Simulation summary

With DD-RSH-CAM, we obtain for thortveitite (scandium disilicate) (under biaxial strain of +3% in the (100) plane, other dimensions fixed) a calculated E_gap of 8.48 eV.